PBE+D3(BJ) gives trigonal Zr$_2$Pt$_3$S$_2$Se$_8$ (P$\bar{3}$m1) (uniaxial strain ∥ [11$\bar{2}$0]: +3.6%, transverse dimensions constant) (remark: doubtful) a density of states within about 0.4 eV of the Fermi level of 0.191 states/eV per atom.
DFT (PBE) gives monoclinic ruthenium iridium silicide (RuIr$_3$Si$_8$) (C2/m) a density of states within about 0.4 eV of the Fermi level of 0.433 states/eV per atom.
MS2 predicts that Mg4Sn3SiAs8 (P3m1) has a density of states within about 0.4 eV of the Fermi level of 0.108 states/eV per atom.
PBE+D3(BJ) gives trigonal yttrium bismuth telluride (YBiTe$_2$) (P3m1) (under +5.4% shear between [1$\bar{1}$00] and [0001]) (remark: doubtful) a density of states within about 0.4 eV of the Fermi level of 0.503 states/eV per atom.
DFT (PBE) predicts that B19 MgCd has a density of states within about 0.4 eV of the Fermi level of 0.297 states/eV per atom.
DFT (r2SCAN) predicts that orthorhombic hafnium tantalum titanium oxide (Hf$_2$TaTiO$_8$) (Pmm2) (remark: doubtful) has a density of states within about 0.4 eV of the Fermi level of 0.230 states/eV per atom and a spin polarisation near the Fermi level of 78.27 %.
DFT (LDA) predicts that monoclinic cobalt zinc oxide (CoZn$_2$O$_3$) (Cm) has a density of states within about 0.4 eV of the Fermi level of 0.439 states/eV per atom and a largest spin moment on one atom of 2.315 μB.
revPBE predicts that cubic cobalt ruthenium silicide (CoRu$_3$Si$_8$) (Pm$\bar{3}$m) has a density of states within about 0.4 eV of the Fermi level of 0.529 states/eV per atom.
DFT (PBEsol) gives tetragonal Fe-Co-Ni compound Fe$_7$Co$_4$Ni$_3$ (P4/mmm) (uniaxial strain ∥ [001]: -2.25%) a density of states within about 0.4 eV of the Fermi level of 1.026 states/eV per atom, a spin polarisation near the Fermi level of -64.83 %, a largest spin moment on one atom of 2.720 μB and a uniaxial stress, positive in tension of -1.891 GPa.
GFN1-xTB (tight binding) predicts that orthorhombic tantalum tungsten molybdenum selenide (TaWMo$_2$Se$_8$) (Pmm2) ((010) in-plane biaxial strain of +3%) has a density of states within about 0.4 eV of the Fermi level of 0.310 states/eV per atom, an energy relative to the unstrained cell of 17.94 meV/atom and a mean in-plane stress, positive in tension of 4.746 GPa.
DFT (r2SCAN) predicts that monoclinic PdNi$_7$Ge$_4$Si$_4$ (Pm) ((001) in-plane biaxial strain of +0.75%) has a density of states within about 0.4 eV of the Fermi level of 0.298 states/eV per atom, an energy relative to the unstrained cell of 0.935 meV/atom and a mean in-plane stress, positive in tension of 1.562 GPa.
DFT (r2SCAN) predicts that monoclinic Mg-Tl-Pb compound Mg$_{10}$TlPb (C2) has a density of states within about 0.4 eV of the Fermi level of 0.381 states/eV per atom.